First-principles data

Crystal, Symmetry, Case, Functional, Vacuum work function [eV]
tetragonal MgMo₂Si₂, No. 127, "(100)-oriented surface, 13.2 Å film", HSEsol, 4.3